Simulation summary

[OFR2] NiSi2P3 in Cm: R(589 nm) = 38.21 %, 589 nm refractive index = 3.455, k (589 nm) = 1.587, 193 nm refractive index = 1.572, k (193 nm) = 2.619
[mBEEF] Ag2HgGeTe4 in Pmn21: R(589 nm) = 33.86 %, 589 nm refractive index = 3.411, k (589 nm) = 1.082, 193 nm refractive index = 1.483, k (193 nm) = 1.928
[TASK] RbKAg2Cl6 in P-1: R(589 nm) = 5.901 %, 589 nm refractive index = 1.362, k (589 nm) = 0.459, 193 nm refractive index = 1.668, k (193 nm) = 0.047
[AM05] AlB2-type niobium diboride in P6/mmm, +1.5% shear, axes [11-20] and [0001]: R(589 nm) = 71.65 %, 589 nm refractive index = 1.997, k (589 nm) = 4.381, 193 nm refractive index = 2.467, k (193 nm) = 2.200
[r2SCAN0+SOC] NaAu3ZrSe2S2 in Cmm2: R(589 nm) = 25.86 %, 589 nm refractive index = 3.049, k (589 nm) = 0.238, 193 nm refractive index = 1.958, k (193 nm) = 1.603
[HSE06] Cs5AuO2Te in P4/mmm: R(589 nm) = 10.64 %, 589 nm refractive index = 1.968, k (589 nm) = 0.000, 193 nm refractive index = 1.463, k (193 nm) = 0.555
[PBEsol] Cu10AlPt in P-62m, using the Cu10AlIn cell parameters: R(589 nm) = 68.06 %, k (589 nm) = 3.829, 193 nm refractive index = 1.290, k (193 nm) = 1.703
[PBEsol] In3B2P5 in P4/mmm: R(589 nm) = 78.76 %, 589 nm refractive index = 2.538, k (589 nm) = 5.940, 193 nm refractive index = 0.577, k (193 nm) = 2.250
[r²SCAN] BaBiO3 in Pm-3m: R(589 nm) = 2.000 %, 589 nm refractive index = 1.312, k (589 nm) = 0.099, 193 nm refractive index = 2.303, k (193 nm) = 0.905
[vdW-DF-cx] MgVCo4Ga2 in P4/mmm: R(589 nm) = 59.02 %, 589 nm refractive index = 4.101, k (589 nm) = 3.743, 193 nm refractive index = 1.695, k (193 nm) = 1.948
[PBEsol] V4Mo3Cu in P4/mmm: R(589 nm) = 61.09 %, 589 nm refractive index = 3.624, k (589 nm) = 3.985, 193 nm refractive index = 0.785, k (193 nm) = 2.679
[PBEsol] V5Cr3 in P4/mmm, +2% strain along [110], no Poisson relaxation: R(589 nm) = 60.59 %, 589 nm refractive index = 4.077, k (589 nm) = 3.950, 193 nm refractive index = 0.719, k (193 nm) = 2.135